{"formula": "MoSn2O6", "sg": "P42/mnm, No. 136", "xc": "N12", "remark": "doubtful: the moment doesn't fit the electron count, so bands are partly filled on this k-mesh", "maximum spin magnetic moment on a single atom [μ_B]": 1.351}
{"formula": "FrMnCl3", "sg": "P63/mmc", "xc": "DFT (PBEsol)", "maximum spin magnetic moment on a single atom [μ_B]": 4.396}
{"formula": "Ba3Tb2O5Cl2", "sg": "I4/mmm, No. 139", "xc": "PBEsol+SOC", "remark": "doubtful", "maximum spin magnetic moment on a single atom [μ_B]": 5.733, "max. abs. orbital moment on a single atom [μ_B]": 1.168}
{"formula": "CrPt2Al", "sg": "P4/mmm, No. 123", "case": "neutral chromium-on-platinum antisite defect, 32-atom cell", "xc": "r2SCAN meta-GGA", "maximum spin magnetic moment on a single atom [μ_B]": 3.473}
{"formula": "NbVI6", "sg": "P-31m, No. 162", "xc": "r2SCAN+D3(BJ)", "maximum spin magnetic moment on a single atom [μ_B]": 2.571}
{"formula": "BaCuNiF6", "sg": "C2, No. 5", "xc": "r2SCAN meta-GGA", "maximum spin magnetic moment on a single atom [μ_B]": 1.761, "median energy of optical excitations [eV]": 12.66}
{"formula": "manganese(II) fluorosulfate", "sg": "P-3, No. 147", "case": "ultrathin sheet, 3 layers", "xc": "rVV10", "maximum spin magnetic moment on a single atom [μ_B]": 4.363}
{"formula": "Fe2S3N", "sg": "Pm", "xc": "HSE06 hybrid DFT", "maximum spin magnetic moment on a single atom [μ_B]": 1.202}
{"formula": "diiron trioxide", "case": "(100) thin film, about 10 Å thick, with Co for the outermost Fe", "xc": "HSE06 hybrid DFT", "maximum spin magnetic moment on a single atom [μ_B]": 2.242}
{"formula": "NaBiHf2O6", "sg": "Imm2, No. 44", "case": "neutral sodium interstitial, 30-atom cell", "xc": "DFT (PBEsol)", "remark": "doubtful: differences from other cells or methods may come from unequal k-meshes, smearings or other settings", "maximum spin magnetic moment on a single atom [μ_B]": 0.156}
{"formula": "BeY3CrS7", "sg": "P63, No. 173", "xc": "MGGAC", "remark": "not the ground state", "maximum spin magnetic moment on a single atom [μ_B]": 2.964}
{"formula": "BaCuCrTe3(010)", "sg": "P21/m, No. 11", "case": "8.4 Å film", "xc": "DFT (PBEsol)", "maximum spin magnetic moment on a single atom [μ_B]": 3.123}